{"formula": "Cs2CuTaSe4", "sg": "#5", "xc": "HSE06", "net magnetic moment μ [μB/atom]": 0.00}
{"formula": "MnRhAs", "sg": "Pnma", "xc": "r2SCAN", "net magnetic moment μ [μB/atom]": 1.26}
{"formula": "LaCeSb", "sg": "#139", "xc": "PBE", "net magnetic moment μ [μB/atom]": 0.00}
{"formula": "Mg2InAlS4", "sg": "I-42m", "xc": "r2SCAN", "net magnetic moment μ [μB/atom]": 0.00}
{"formula": "LiBaMnO3", "sg": "#71", "xc": "r2SCAN+U", "net magnetic moment μ [μB/atom]": 0.67}
{"formula": "CsLuF4", "sg": "#164", "xc": "HSE06", "net magnetic moment μ [μB/atom]": 0.00}
{"formula": "TiNb2Mo", "sg": "#225", "xc": "r2SCAN", "net magnetic moment μ [μB/atom]": 0.00}
{"formula": "CaScGeSi", "sg": "Pmmn", "xc": "PBE", "net magnetic moment μ [μB/atom]": 0.00}
{"formula": "GdYF6", "sg": "Pmc21", "xc": "r2SCAN", "remark": "the magnetic order is undecided", "net magnetic moment μ [μB/atom]": 0.88}
{"formula": "RbKPd2F6", "sg": "#51", "xc": "r2SCAN", "net magnetic moment μ [μB/atom]": 0.00}
{"formula": "FeBO3", "sg": "#62", "xc": "r2SCAN+U", "net magnetic moment μ [μB/atom]": 0.00}
{"formula": "Na2H(BH4)", "sg": "#26", "xc": "LDA", "net magnetic moment μ [μB/atom]": 0.00}
{"formula": "LiMn2O4", "sg": "#31", "xc": "r2SCAN+U", "net magnetic moment μ [μB/atom]": 1.00}
{"formula": "Lu(OH)3", "sg": "#173", "xc": "r2SCAN+rVV10", "net magnetic moment μ [μB/atom]": 0.00}
{"formula": "Li2SrGeO4", "sg": "Pc", "xc": "HSE06", "net magnetic moment μ [μB/atom]": 0.00}
{"formula": "Ba(ClO4)2", "sg": "#70", "xc": "r2SCAN+rVV10", "net magnetic moment μ [μB/atom]": 0.00}